Simulation summary

At the GGA-PBEsol level, a (100) slab of tetragonal In₃Zr (space group #139) (6.3 Å thick film) shows a work function of 4.17 eV.

According to PET-MAD-S 1.6 (machine-learned potential), a neutral vacant Ta site (Va(Ta)) in hexagonal W₂NbTaS₈ (space group #187) (48-atom supercell, referenced to the pure elements) (remark: doubtful: it includes the strain energy of another functional's geometry) has a ΔEf of 5.61 eV.

According to r2SCAN+D3(BJ), a neutral vacant W site (Va(W)) (site 2 of 3) in trigonal VW₃S₅Se₃ (space group #156) (36-atom supercell, referenced to the pure elements) has a ΔEf of 5.91 eV.

At the GGA-PBEsol level, chalcopyrite copper aluminum disulfide shows an E_form of -0.84 eV per atom.

At the GGA-PBEsol level, the (010) surface of TaAu5 (space group Amm2) (8.4 Å film) (remark: doubtful: the cells may differ in a second way, such as a distortion that only some of them made, so their differences needn't come from the stated change) shows a specific surface energy of 1.29 J m⁻².

At the r²SCAN level, a film, in (100) orientation, of NiIrSrSb₂ (film thickness ~11 Å, plane indexed on the ordered lattice, Rh replacing the outermost Ir atoms) shows an electronic density of states near the Fermi level (within about 0.2 eV) of 0.621 states/eV per atom.

According to r2SCAN+rVV10, Br substituting for Te (site 1 of 4) in TaMoSe2Te2 (space group P3m1) (1 in 12) has an electronic density of states near the Fermi level (within about 0.4 eV) of 0.462 states/eV per atom and a spin polarization ratio near the Fermi energy of -7.78 %.

At the rVV10 level, monoclinic GaAl₂Tl₃Se₄Te₂ (space group #8) shows an E_form of -0.34 eV per atom.